Calculated properties

Task: estimate the HSE result for La3LuSc2O9 (P3m1) (-3% isotropic strain within the (0001) plane).
Answer: cell length a 3.603 Å, cell length c 18.21 Å, volumetric mass density 6.698 g cm⁻³, mean NN distance 2.240 Å, shortest Sc–X distance (X in the first shell) 2.057 Å and longest center-to-vertex distance in the Sc coordination polyhedron 2.464 Å

Task: estimate the GGA-PBEsol result for PdNi2 (P-3m1) (+1.5% biaxial (0001) strain at constant perpendicular cell length).
Answer: calculated band gap 0.00 eV

Task: estimate the OFR2 result for Au4Si2TeSe5 (Cm) (remark: doubtful: it includes the strain energy of another functional's geometry).
Answer: formation energy per atom -0.07 eV per atom

Q: What does GGA-PBEsol give for YPd2Ge2 (P4/nmm) (remark: without LO-TO splitting)?
A: The top zone-centre optical mode is 262 cm⁻¹.

Task: estimate the GGA-PBEsol result for Ga5AlN2As4 (Cm) (+3% [001] uniaxial strain).
Answer: V/N 18.5 Å³ per atom

Task: estimate the r²SCAN result for PbHg2STe2 (P3m1).
Answer: formation energy per atom -0.27 eV per atom

Task: estimate the HSE result for ZnAl2SnN4 (I-42m).
Answer: calculated band gap 2.93 eV

Task: estimate the r²SCAN result for Au2Pb3 (P63/mmc) (+0.5% isotropic strain within the (0001) plane).
Answer: cell length a 4.778 Å, cell length c 13.72 Å, volumetric mass density 12.43 g cm⁻³, mean NN distance 2.934 Å, shortest Au–X distance (X in the first shell) 2.854 Å and longest center-to-vertex distance in the Au coordination polyhedron 3.106 Å